DFT results

According to r²SCAN, Pt on Ru's site in amorphous Ru72B28 (mean over sites) (remark: this method missed its lab check; a learned potential made the glass; some hops differ from the host atom's; sites were chosen for an easy hop of the host's atom) has an activation energy of the vacancy hop relative to Ru's own (barrier difference less binding) of -0.52 eV.